Relaxed structures from a DFT study of these cases:
- C on Ga's site with added H near the interface of Si3N4 on the polar faces of GaN
- C on Ga's site near the interface of Si3N4 on the polar faces of GaN

They can include metastable forms and reference structures, such as a clean host or a free molecule. Learned potentials proposed many of the starting structures, and made any amorphous part.

A periodic cell (CGa74H21N146Si50, charge -2, net moment 1 μB), relaxed in r2SCAN:
292
Lattice="11.4786 0 0 -0.4415 11.4701 0 -0.2932 -0.2245 23.9293" pbc="T T T"
H 7.334 10.224 0.048
N 10.177 1.205 0.443
N 0.056 6.612 0.528
N 9.19 4.394 0.684
N 7.003 1.947 0.785
N 3.85 2.692 0.842
N 0.78 3.545 0.829
N 6.16 4.963 0.776
N 3.088 5.755 0.835
N 2.181 8.845 0.842
N 10.553 9.612 0.801
N 4.311 11.073 0.78
N 1.697 0.396 0.851
N 8.325 7.345 0.94
N 5.297 8.066 0.917
N 7.443 10.375 1.04
Ga 8.749 2.477 1.263
Ga 6.546 0.253 1.444
Ga 0.416 1.655 1.366
Ga 5.709 3.153 1.423
Ga 10.965 4.851 1.421
Ga 4.772 6.245 1.426
Ga 1.812 7.006 1.36
Ga 10.165 7.81 1.362
Ga 0.843 10.155 1.431
Ga 9.26 10.949 1.366
Ga 3.378 0.881 1.472
Ga 2.599 4.075 1.468
Ga 7.873 5.557 1.494
Ga 3.934 9.32 1.502
Ga 7.029 8.588 1.62
N 0.368 1.71 3.335
N 8.806 2.485 3.273
N 10.987 4.789 3.321
N 1.734 7.066 3.324
N 10.158 7.794 3.312
N 6.539 0.185 3.398
N 3.471 0.927 3.419
N 5.671 3.258 3.379
N 2.587 3.985 3.403
N 7.915 5.569 3.425
N 4.843 6.302 3.386
N 3.928 9.348 3.418
N 0.792 10.082 3.415
N 9.245 10.891 3.353
N 7.048 8.584 3.526
Ga 1.674 0.413 4.015
Ga 10.105 1.215 4.001
Ga 7.025 1.986 3.971
Ga 3.913 2.719 4.038
Ga 0.82 3.48 4.006
Ga 9.241 4.251 3.991
Ga 6.139 5.032 4.041
Ga 3.05 5.787 3.996
Ga 2.135 8.825 4.028
Ga 7.459 10.425 4.034
Ga 0.003 6.544 4.057
Ga 8.454 7.349 4.1
Ga 5.249 8.065 4.073
Ga 10.517 9.544 4.054
Ga 4.35 11.143 4.065
N 7.012 1.998 5.938
N 9.248 4.267 5.937
N 3.102 5.77 5.95
N 0.082 6.433 5.911
N 1.643 0.356 5.984
N 10.095 1.199 5.962
N 3.924 2.719 5.987
N 0.847 3.426 5.955
N 6.209 5.08 5.982
N 5.247 8.096 6.003
N 2.137 8.838 5.97
N 7.42 10.45 5.978
N 4.332 11.15 6.006
N 8.582 7.557 6.124
N 10.347 9.388 6.115
Ga 6.531 0.237 6.617
Ga 3.418 0.937 6.626
Ga 0.383 1.685 6.64
Ga 8.772 2.494 6.591
Ga 5.697 3.27 6.597
Ga 2.591 4.007 6.593
Ga 11.036 4.768 6.558
Ga 8.003 5.605 6.59
Ga 4.825 6.297 6.614
Ga 1.724 7.03 6.56
Ga 6.992 8.682 6.61
Ga 3.885 9.361 6.62
Ga 9.168 10.918 6.642
Ga 0.761 10.027 6.655
C 9.745 8.208 6.762
N 9.988 7.98 8.189
N 8.745 2.513 8.546
N 10.986 4.786 8.524
N 7.883 5.59 8.512
N 1.72 7.098 8.514
N 6.956 8.665 8.541
N 6.523 0.219 8.578
N 3.426 0.973 8.587
N 0.379 1.728 8.613
N 5.66 3.258 8.551
N 2.574 4.024 8.559
N 4.784 6.304 8.56
N 3.871 9.371 8.562
N 0.791 10.14 8.61
N 9.179 10.946 8.586
Ga -0.098 6.642 8.961
Ga 9.208 4.313 9.12
Ga 8.307 7.394 9.077
Ga 10.075 1.252 9.21
Ga 6.983 1.999 9.199
Ga 3.89 2.76 9.215
Ga 0.828 3.524 9.234
Ga 6.126 5.037 9.156
Ga 3 5.807 9.189
Ga 5.207 8.098 9.155
Ga 2.116 8.857 9.226
Ga 10.5 9.691 9.246
Ga 7.419 10.428 9.21
Ga 4.3 11.153 9.185
Ga 1.689 0.445 9.295
N -0.097 6.683 10.944
N 9.187 4.355 11.048
N 8.347 7.403 10.998
N 10.055 1.262 11.15
N 6.136 5.011 11.108
N 2.99 5.819 11.141
N 5.236 8.065 11.091
N 4.266 11.111 11.13
N 6.984 1.977 11.171
N 3.894 2.778 11.185
N 0.819 3.553 11.237
N 2.139 8.854 11.185
N 7.422 10.415 11.171
N 1.717 0.455 11.301
N 10.546 9.76 11.293
Ga 10.953 4.913 11.591
Ga 6.472 0.168 11.723
Ga 8.766 2.581 11.701
Ga 7.869 5.647 11.69
Ga 4.782 6.268 11.7
Ga 10.086 7.927 11.701
Ga 6.996 8.607 11.694
Ga 5.67 3.248 11.781
Ga 1.64 7.072 11.767
Ga 3.92 9.298 11.76
Ga 3.496 0.99 11.851
Ga 0.337 1.741 11.86
Ga 2.589 4.074 11.918
Ga 9.13 11.011 11.875
Ga 0.91 10.122 12.011
H 0.185 1.587 13.402
N 6.085 -0.045 13.547
H 3.953 1.208 13.506
N 10.79 5.218 13.55
N 8.931 2.962 13.556
N 8.08 5.791 13.616
N 4.995 6.112 13.602
N 9.992 7.829 13.61
N 6.978 8.282 13.587
N 1.39 7.133 13.716
N 2.946 4.272 13.8
N 4.053 8.681 13.755
N 5.574 3.169 13.852
H -0.01 4.552 13.946
N 8.992 0.022 13.973
N 1.577 9.814 13.981
H 6.543 3.393 14.099
Si 9.149 4.586 14.059
Si 8.398 7.429 14.134
H 4.255 9.62 14.132
Si -0.225 6.845 14.245
Si 5.49 7.614 14.189
Si 4.555 4.651 14.345
H 0.426 2.675 14.428
Si 5.482 1.304 14.506
Si 2.378 8.33 14.477
H 9.294 10.987 14.498
Si 6.928 11.2 14.635
Si 8.787 1.728 14.72
N 0.54 3.404 15.143
N 7.189 1.393 15.26
Si 2.167 3.897 15.26
Si 0.888 10.594 15.259
N 1.5 0.804 15.507
N 9.206 4.352 15.73
N 10.661 10.637 15.684
N 3.355 2.721 15.846
N 8.468 7.866 15.848
N 4.617 0.421 15.91
N 10.069 1.844 15.916
N 5.692 7.642 15.905
N 6.571 10.172 15.931
N -0.39 6.791 16.004
N 4.703 4.819 16.083
Si 10.602 3.464 16.157
N 2.796 8.027 16.173
Si -0.128 0.805 16.274
Si 3.002 1.16 16.285
H 9.055 5.142 16.341
N 1.949 5.244 16.398
Si 7.033 8.588 16.435
Si 9.803 7.586 16.89
Si 4.371 7.912 16.899
N 1.286 10.031 16.908
Si 5.25 10.851 16.916
H 6.389 2.019 17.027
Si 4.533 3.323 16.968
Si 0.495 5.748 17.142
Si 3.446 5.378 17.199
Si -0.368 10.2 17.304
N 4.243 9.556 17.54
N 11.063 4.206 17.603
Si 2.505 9.153 17.6
N 5.686 2.336 17.705
H 6.809 6.039 17.831
N 2.581 1.341 17.933
N 10.303 8.911 17.941
N -0.157 0.317 18.001
N 9.395 6.434 18.082
N 4.065 6.68 18.099
N 6.851 0.107 18.17
N 3.497 3.985 18.193
N 7.088 8.757 18.151
H 2.033 0.604 18.348
H 8.742 2.13 18.637
N 0.602 6.738 18.581
Si 7.925 5.984 18.788
Si 2.67 2.72 18.936
Si 7.369 10.35 18.879
Si 10.057 3.878 19.042
Si 5.915 1.264 19.141
N 9.634 2.198 19.121
N 8.351 4.418 19.324
N 2.105 8.833 19.334
Si 10.359 0.68 19.421
Si 10.565 6.504 19.367
N 8.976 10.663 19.504
Si 10.107 9.287 19.645
Si 6.503 8.114 19.718
Si 4.277 6.261 19.822
N 4.976 -0.074 19.946
Si 1.604 7.252 19.937
N 1.291 3.014 19.956
N 3.806 2.293 20.129
N 10.925 4.966 20.066
N 5.426 4.889 20.163
N 7.499 6.848 20.244
N 2.564 5.843 20.263
N 9.896 7.761 20.316
N 4.896 7.909 20.269
N 6.639 9.743 20.316
N 6.399 2.465 20.356
Si 7.117 4.027 20.434
N 2.144 0.304 20.505
Si 1.119 4.637 20.608
N -0.028 9.877 20.596
Si 1.719 10.048 20.582
Si 3.777 0.728 20.797
Si 4.897 3.356 20.759
Si 4.78 9.726 20.802
N 10.991 0.923 21.125
Si 1.131 1.584 21.05
H -0.386 10.695 21.108
N 0.706 7.348 21.548
Si 8.695 7.357 21.475
H 0.166 8.213 21.515
N 3.138 9.862 21.671
Si 7.255 10.085 21.921
N 8.363 0.27 22.151
N 7.372 4.285 22.168
N 0.774 4.809 22.312
N 8.198 8.733 22.316
N 4.531 3.618 22.419
N 9.55 6.012 22.357
N 5.526 10.132 22.4
H 7.574 0.804 22.539
N 4.083 0.921 22.47
Si 9.814 1.233 22.516
N 1.685 2.284 22.529
N 10.127 3.015 22.52
H 5.506 6.093 22.57
Si -0.155 6.222 22.652
Si 8.975 4.379 22.844
Si 0.388 3.332 23.044
Si 5.803 4.7 22.961
Si 4.051 10.81 22.966
Si 3.438 2.387 23.054
H 1.932 8.647 23.749
H 10.2 9.391 23.708
H 5.065 7.906 23.828
H 7.961 7.278 23.861

A periodic cell (CGa74H21N146Si50, charge -2, net moment 1 μB), relaxed in r2SCAN:
292
Lattice="11.4786 0 0 -0.4415 11.4701 0 -0.2932 -0.2245 23.9293" pbc="T T T"
H 7.219 10.306 0.013
N 10.166 1.228 0.42
N 0.042 6.629 0.501
N 9.179 4.404 0.668
N 10.542 9.647 0.73
N 1.686 0.433 0.83
N 6.986 1.964 0.783
N 3.833 2.713 0.835
N 0.759 3.566 0.824
N 6.126 4.974 0.76
N 3.056 5.775 0.846
N 2.167 8.859 0.821
N 4.298 11.088 0.779
N 8.279 7.351 0.877
N 5.256 8.075 0.887
N 7.41 10.403 0.999
Ga 10.124 7.84 1.247
Ga 8.735 2.49 1.255
Ga 9.232 10.973 1.3
Ga 0.398 1.677 1.36
Ga 5.689 3.166 1.418
Ga 10.944 4.877 1.409
Ga 7.844 5.559 1.45
Ga 4.746 6.259 1.421
Ga 1.782 7.03 1.351
Ga 0.836 10.184 1.379
Ga 6.527 0.277 1.456
Ga 3.366 0.9 1.466
Ga 2.578 4.089 1.466
Ga 6.993 8.613 1.55
Ga 3.914 9.337 1.498
N 10.104 7.843 3.186
N 0.353 1.746 3.335
N 8.795 2.497 3.269
N 10.962 4.838 3.329
N 1.685 7.095 3.338
N 9.223 10.926 3.281
N 6.532 0.196 3.403
N 3.465 0.948 3.413
N 5.652 3.265 3.375
N 2.563 4.008 3.405
N 7.877 5.554 3.37
N 4.806 6.318 3.387
N 3.914 9.362 3.415
N 0.807 10.118 3.355
N 7.012 8.607 3.455
Ga 10.516 9.598 3.925
Ga 1.666 0.444 4
Ga 10.092 1.221 3.993
Ga 7.013 1.997 3.973
Ga 3.893 2.74 4.038
Ga 0.792 3.519 4.005
Ga 9.21 4.261 3.98
Ga 6.107 5.04 4.027
Ga 3.008 5.814 3.994
Ga -0.083 6.63 3.955
Ga 8.395 7.344 3.96
Ga 2.122 8.864 4.022
Ga 7.462 10.427 4.008
Ga 5.242 8.082 4.065
Ga 4.342 11.159 4.065
N 7.009 1.991 5.939
N 9.217 4.262 5.931
N -0.326 6.835 5.926
N 8.694 7.438 5.922
N 10.444 9.265 5.914
N 1.64 0.412 5.972
N 10.104 1.144 5.959
N 3.893 2.757 5.989
N 0.774 3.568 5.962
N 6.157 5.087 5.969
N 2.962 5.846 5.958
N 5.303 8.095 5.998
N 2.145 8.881 5.969
N 7.466 10.411 5.957
N 4.344 11.162 6.006
C 10.097 7.853 6.168
Ga 6.567 0.209 6.609
Ga 3.424 0.957 6.626
Ga 0.365 1.741 6.631
Ga 8.778 2.463 6.59
Ga 5.687 3.269 6.596
Ga 2.557 4.045 6.611
Ga 10.933 4.878 6.602
Ga 7.966 5.602 6.574
Ga 4.772 6.32 6.605
Ga 1.619 7.138 6.609
Ga 7.111 8.623 6.593
Ga 3.923 9.367 6.619
Ga 0.758 10.069 6.647
Ga 9.241 10.798 6.629
N 8.766 2.508 8.544
N 5.674 3.256 8.549
N 10.992 4.829 8.549
N 7.896 5.598 8.503
N 1.704 7.104 8.543
N 7.017 8.629 8.526
N 6.556 0.2 8.571
N 3.448 0.979 8.585
N 0.391 1.747 8.607
N 2.577 4.033 8.57
N 4.785 6.303 8.551
N 3.899 9.362 8.559
N 0.82 10.162 8.612
N 9.229 10.913 8.581
N 10.122 7.948 8.776
Ga 9.21 4.318 9.134
Ga 6.142 5.042 9.149
Ga 8.389 7.385 9.148
Ga 5.252 8.093 9.141
Ga 10.091 1.231 9.198
Ga 7 1.989 9.19
Ga 3.902 2.766 9.213
Ga 0.826 3.539 9.241
Ga 3.005 5.819 9.198
Ga -0.081 6.653 9.166
Ga 2.133 8.869 9.236
Ga 7.461 10.4 9.196
Ga 4.324 11.15 9.174
Ga 1.706 0.457 9.289
Ga 10.551 9.673 9.326
N 10.067 1.249 11.144
N 9.2 4.347 11.064
N 6.148 4.996 11.105
N 3.014 5.81 11.15
N -0.032 6.621 11.107
N 8.323 7.373 11.083
N 5.251 8.059 11.084
N 4.284 11.101 11.119
N 6.998 1.965 11.165
N 3.906 2.768 11.182
N 0.831 3.531 11.248
N 2.15 8.839 11.199
N 7.445 10.397 11.167
N 1.738 0.444 11.301
N 10.572 9.774 11.392
Ga 6.492 0.153 11.71
Ga 8.779 2.57 11.701
Ga 10.966 4.87 11.665
Ga 7.87 5.628 11.73
Ga 4.805 6.261 11.699
Ga 10.098 7.905 11.705
Ga 7.002 8.595 11.72
Ga 3.515 0.979 11.842
Ga 5.682 3.236 11.774
Ga 1.685 7.052 11.834
Ga 3.935 9.288 11.755
Ga 0.352 1.721 11.858
Ga 2.603 4.062 11.918
Ga 9.141 11.006 11.89
Ga 0.932 10.114 12.033
H 0.184 1.548 13.4
N 6.097 -0.06 13.536
H 3.967 1.195 13.501
N 8.938 2.95 13.562
N 10.788 5.193 13.607
N 5.007 6.105 13.603
N 9.999 7.811 13.63
N 6.983 8.284 13.616
N 8.073 5.771 13.657
N 5.584 3.159 13.85
N 2.951 4.265 13.802
N 1.409 7.121 13.764
N 4.063 8.671 13.763
N 9.007 0 13.96
H -0.019 4.528 14.017
N 1.593 9.81 13.985
H 6.552 3.387 14.095
Si 9.144 4.569 14.093
Si 8.406 7.417 14.147
H 4.269 9.613 14.133
Si 5.498 7.605 14.201
Si 4.563 4.643 14.343
Si -0.22 6.834 14.262
H 0.438 2.653 14.446
Si 5.497 1.29 14.499
Si 2.392 8.327 14.496
H 9.306 10.968 14.495
Si 6.937 11.177 14.625
Si 8.797 1.711 14.717
N 0.551 3.378 15.163
N 7.201 1.371 15.253
Si 2.176 3.889 15.264
Si 0.899 10.586 15.262
N 1.512 0.795 15.505
N 10.672 10.627 15.682
N 3.365 2.715 15.845
N 9.197 4.317 15.763
N 4.629 0.415 15.905
N 10.076 1.824 15.916
N 5.695 7.632 15.917
N 8.473 7.858 15.861
N 6.58 10.165 15.934
N -0.385 6.781 16.019
N 4.71 4.816 16.082
Si 10.607 3.444 16.174
N 2.805 8.028 16.19
Si -0.116 0.794 16.271
Si 3.013 1.154 16.281
H 9.055 5.115 16.368
N 1.955 5.237 16.4
Si 7.038 8.58 16.438
Si 9.809 7.578 16.896
Si 4.379 7.912 16.912
N 1.294 10.027 16.911
Si 5.261 10.85 16.916
H 6.397 2.016 17.028
Si 4.54 3.321 16.966
Si 0.501 5.74 17.148
Si 3.454 5.375 17.198
Si -0.361 10.192 17.304
N 4.253 9.558 17.548
N 11.073 4.197 17.612
Si 2.515 9.155 17.607
N 5.694 2.334 17.703
H 6.815 6.035 17.83
N 2.587 1.335 17.928
N 10.309 8.907 17.944
N -0.149 0.31 17.999
N 9.4 6.427 18.088
N 4.071 6.676 18.104
N 6.856 0.108 18.171
N 3.504 3.982 18.191
N 7.09 8.755 18.154
H 2.034 0.6 18.341
H 8.747 2.128 18.62
N 0.609 6.733 18.584
Si 7.929 5.982 18.79
Si 2.674 2.716 18.929
Si 7.372 10.348 18.878
Si 10.059 3.876 19.046
Si 5.917 1.262 19.141
N 9.635 2.195 19.112
N 8.353 4.416 19.329
N 2.11 8.835 19.338
Si 10.36 0.678 19.413
Si 10.571 6.501 19.37
N 8.979 10.661 19.501
Si 10.111 9.287 19.645
Si 6.503 8.115 19.718
Si 4.281 6.261 19.823
N 4.977 -0.074 19.947
N 1.296 3.014 19.95
Si 1.61 7.251 19.935
N 3.809 2.289 20.12
N 10.929 4.964 20.068
N 5.429 4.887 20.16
N 7.499 6.848 20.242
N 2.57 5.842 20.264
N 9.902 7.76 20.314
N 4.896 7.909 20.274
N 6.636 9.744 20.314
N 6.398 2.464 20.357
Si 7.114 4.028 20.431
N 2.144 0.305 20.504
Si 1.126 4.636 20.602
N -0.028 9.879 20.599
Si 1.719 10.051 20.584
Si 3.776 0.729 20.794
Si 4.894 3.355 20.752
Si 4.781 9.729 20.802
Si 1.129 1.587 21.044
N 10.99 0.928 21.116
H -0.384 10.699 21.107
N 0.712 7.352 21.541
Si 8.697 7.36 21.465
H 0.173 8.217 21.51
N 3.139 9.867 21.674
Si 7.26 10.09 21.913
N 8.361 0.279 22.134
N 7.361 4.292 22.165
N 0.778 4.814 22.305
N 9.549 6.014 22.343
N 8.204 8.739 22.302
N 4.515 3.625 22.407
N 5.528 10.141 22.399
H 7.568 0.814 22.509
N 4.078 0.93 22.468
Si 9.81 1.247 22.498
N 1.675 2.291 22.525
N 10.121 3.027 22.501
H 5.493 6.103 22.553
Si -0.155 6.224 22.632
Si 8.968 4.385 22.828
Si 5.784 4.709 22.946
Si 3.425 2.396 23.048
Si 0.379 3.341 23.036
Si 4.049 10.82 22.964
H 10.205 9.452 23.638
H 1.938 8.639 23.729
H 7.886 7.269 23.799
H 4.996 7.903 23.797

A periodic cell (CGa74H21N146Si50, charge -1), relaxed in r2SCAN:
292
Lattice="11.4786 0 0 -0.4415 11.4701 0 -0.2932 -0.2245 23.9293" pbc="T T T"
H 7.207 10.302 0.011
N 10.164 1.234 0.425
N 0.04 6.628 0.505
N 9.178 4.401 0.67
N 10.54 9.647 0.735
N 1.682 0.435 0.841
N 6.988 1.965 0.799
N 3.835 2.711 0.841
N 0.76 3.567 0.827
N 6.125 4.976 0.763
N 2.167 8.861 0.819
N 4.299 11.089 0.783
N 3.055 5.773 0.854
N 8.283 7.351 0.886
N 5.255 8.074 0.891
N 7.407 10.401 0.996
Ga 8.738 2.493 1.254
Ga 1.78 7.032 1.349
Ga 10.127 7.841 1.262
Ga 9.228 10.974 1.294
Ga 0.397 1.681 1.361
Ga 5.689 3.171 1.418
Ga 10.945 4.879 1.406
Ga 4.744 6.259 1.421
Ga 0.834 10.182 1.379
Ga 6.528 0.273 1.454
Ga 3.366 0.899 1.466
Ga 2.577 4.087 1.466
Ga 7.844 5.559 1.451
Ga 6.994 8.611 1.55
Ga 3.914 9.336 1.497
N 10.11 7.842 3.206
N 0.354 1.749 3.342
N 8.796 2.497 3.275
N 10.962 4.838 3.329
N 1.686 7.096 3.338
N 9.22 10.931 3.276
N 6.531 0.196 3.405
N 3.463 0.947 3.418
N 5.651 3.265 3.38
N 2.564 4.006 3.409
N 7.877 5.554 3.374
N 4.803 6.316 3.393
N 3.915 9.362 3.419
N 0.806 10.117 3.358
N 7.012 8.606 3.457
Ga 10.513 9.6 3.946
Ga 1.663 0.44 3.995
Ga 10.092 1.217 3.988
Ga 7.013 1.996 3.964
Ga 3.893 2.739 4.033
Ga 0.791 3.525 4
Ga 9.211 4.265 3.971
Ga 6.108 5.042 4.023
Ga 3.004 5.816 3.987
Ga -0.08 6.629 3.981
Ga 8.401 7.346 3.978
Ga 2.121 8.863 4.013
Ga 7.463 10.424 3.997
Ga 5.245 8.081 4.059
Ga 4.342 11.158 4.06
N 7.008 1.989 5.935
N 9.214 4.257 5.926
N 1.635 0.408 5.974
N 10.104 1.139 5.96
N 3.891 2.755 5.987
N 0.77 3.57 5.963
N 6.156 5.087 5.97
N 2.958 5.845 5.957
N -0.33 6.836 5.993
N 8.703 7.441 5.977
N 5.305 8.093 5.997
N 2.148 8.881 5.965
N 10.442 9.256 5.989
N 7.461 10.412 5.951
N 4.344 11.161 6.004
C 10.096 7.851 6.3
Ga 6.565 0.208 6.604
Ga 3.424 0.952 6.621
Ga 0.363 1.742 6.628
Ga 8.776 2.459 6.586
Ga 5.686 3.266 6.591
Ga 2.557 4.044 6.605
Ga 10.923 4.874 6.598
Ga 7.966 5.596 6.57
Ga 4.77 6.318 6.601
Ga 1.623 7.143 6.605
Ga 7.11 8.626 6.588
Ga 3.926 9.365 6.615
Ga 0.766 10.063 6.644
Ga 9.229 10.795 6.625
N 8.767 2.508 8.538
N 5.674 3.251 8.541
N 10.992 4.827 8.539
N 7.896 5.596 8.495
N 4.787 6.299 8.545
N 1.703 7.1 8.535
N 7.018 8.627 8.519
N 6.558 0.196 8.565
N 3.45 0.975 8.575
N 0.391 1.744 8.6
N 2.576 4.032 8.56
N 3.897 9.358 8.553
N 0.816 10.159 8.6
N 9.231 10.911 8.572
N 10.122 7.948 8.827
Ga 9.211 4.319 9.131
Ga 6.142 5.036 9.146
Ga 5.251 8.09 9.137
Ga 10.089 1.23 9.193
Ga 6.999 1.986 9.185
Ga 3.9 2.763 9.208
Ga 0.826 3.536 9.235
Ga 3.006 5.817 9.194
Ga -0.076 6.645 9.174
Ga 8.381 7.381 9.154
Ga 2.13 8.866 9.232
Ga 7.462 10.397 9.196
Ga 4.323 11.146 9.173
Ga 1.709 0.453 9.281
Ga 10.552 9.68 9.338
N 10.063 1.248 11.135
N 9.2 4.346 11.057
N 6.145 4.987 11.1
N 3.015 5.809 11.142
N -0.027 6.609 11.107
N 8.311 7.366 11.083
N 5.248 8.057 11.076
N 4.282 11.098 11.111
N 6.996 1.964 11.155
N 3.9 2.764 11.166
N 0.83 3.526 11.236
N 2.145 8.838 11.19
N 7.442 10.398 11.163
N 1.733 0.436 11.272
N 10.568 9.778 11.393
Ga 6.486 0.155 11.708
Ga 8.777 2.57 11.697
Ga 10.966 4.863 11.671
Ga 7.866 5.622 11.733
Ga 4.806 6.257 11.696
Ga 10.095 7.9 11.691
Ga 6.997 8.593 11.719
Ga 3.932 9.286 11.749
Ga 0.355 1.712 11.846
Ga 5.672 3.225 11.765
Ga 1.686 7.049 11.835
Ga 3.503 0.974 11.851
Ga 2.603 4.059 11.912
Ga 9.139 11.008 11.896
Ga 0.929 10.113 12.034
H 3.839 1.145 13.448
H 0.204 1.533 13.386
N 6.102 -0.025 13.539
N 8.938 2.948 13.555
N 10.787 5.189 13.605
N 5.012 6.1 13.597
N 9.997 7.808 13.618
N 6.981 8.287 13.611
N 8.07 5.768 13.655
N 2.95 4.268 13.794
N 1.408 7.123 13.759
N 4.062 8.672 13.751
N 9.017 -0.004 13.949
N 5.577 3.136 13.854
H -0.022 4.526 14.023
N 1.59 9.814 13.975
H 6.549 3.378 14.084
Si 9.143 4.568 14.094
Si 8.406 7.417 14.144
H 4.267 9.612 14.127
Si 5.497 7.605 14.198
Si 4.558 4.644 14.345
Si -0.222 6.835 14.258
H 0.444 2.652 14.448
Si 5.565 1.313 14.545
Si 2.39 8.329 14.491
H 9.316 10.965 14.49
Si 6.95 11.17 14.62
Si 8.818 1.71 14.714
N 0.552 3.383 15.158
N 7.232 1.369 15.27
Si 2.175 3.895 15.261
Si 0.899 10.588 15.257
N 1.516 0.797 15.503
N 10.672 10.631 15.678
N 3.367 2.724 15.841
N 9.197 4.312 15.761
N 4.645 0.438 15.898
N 10.088 1.825 15.91
N 5.694 7.636 15.911
N 8.473 7.858 15.856
N 6.584 10.166 15.928
N -0.387 6.782 16.014
N 4.709 4.821 16.079
Si 10.611 3.446 16.175
N 2.807 8.032 16.182
Si -0.108 0.794 16.274
Si 3.017 1.163 16.275
H 9.047 5.107 16.369
N 1.955 5.244 16.394
Si 7.04 8.58 16.437
Si 9.807 7.578 16.894
Si 4.379 7.917 16.907
N 1.292 10.025 16.903
Si 5.268 10.855 16.915
H 6.414 2.038 17.048
Si 4.539 3.328 16.97
Si 0.502 5.744 17.145
Si 3.451 5.382 17.197
Si -0.361 10.191 17.3
N 4.252 9.568 17.537
N 11.076 4.2 17.611
Si 2.514 9.159 17.604
N 5.695 2.345 17.71
H 6.815 6.034 17.83
N 2.594 1.338 17.924
N 10.306 8.907 17.941
N -0.145 0.31 18
N 9.4 6.427 18.086
N 4.071 6.682 18.101
N 6.855 0.112 18.17
N 3.5 3.988 18.19
N 7.088 8.758 18.151
H 2.046 0.599 18.337
H 8.742 2.131 18.64
N 0.609 6.737 18.582
Si 7.929 5.982 18.79
Si 2.675 2.718 18.929
Si 7.372 10.351 18.878
Si 10.062 3.878 19.047
Si 5.914 1.266 19.146
N 9.64 2.197 19.113
N 8.355 4.417 19.332
N 2.111 8.839 19.336
Si 10.362 0.678 19.414
Si 10.571 6.503 19.367
N 8.979 10.663 19.5
Si 10.111 9.288 19.643
Si 6.503 8.117 19.717
Si 4.28 6.264 19.823
N 4.978 -0.074 19.95
Si 1.61 7.255 19.934
N 1.299 3.015 19.953
N 3.814 2.289 20.117
N 10.931 4.967 20.068
N 5.428 4.89 20.163
N 7.499 6.851 20.241
N 2.569 5.846 20.263
N 9.902 7.761 20.313
N 4.896 7.913 20.272
N 6.638 9.746 20.315
N 6.4 2.465 20.363
Si 7.114 4.03 20.433
N 2.144 0.308 20.504
Si 1.128 4.639 20.602
N -0.027 9.88 20.597
Si 1.72 10.053 20.583
Si 3.777 0.73 20.796
Si 4.896 3.357 20.754
Si 4.782 9.729 20.803
Si 1.131 1.588 21.047
N 10.991 0.929 21.122
H -0.385 10.698 21.108
N 0.71 7.355 21.543
Si 8.697 7.362 21.464
H 0.171 8.22 21.509
N 3.139 9.868 21.676
Si 7.262 10.089 21.914
N 8.365 0.28 22.137
N 7.36 4.295 22.168
N 0.781 4.816 22.307
N 9.549 6.016 22.346
N 8.206 8.739 22.306
N 4.515 3.627 22.411
N 5.53 10.142 22.402
H 7.568 0.817 22.502
N 4.078 0.931 22.472
Si 9.808 1.254 22.495
N 1.677 2.291 22.529
N 10.123 3.031 22.504
H 5.492 6.108 22.558
Si -0.156 6.225 22.63
Si 8.968 4.388 22.828
Si 5.783 4.713 22.945
Si 3.426 2.397 23.05
Si 0.381 3.344 23.036
Si 4.05 10.821 22.964
H 10.198 9.441 23.642
H 1.94 8.642 23.726
H 7.899 7.272 23.806
H 4.994 7.899 23.8
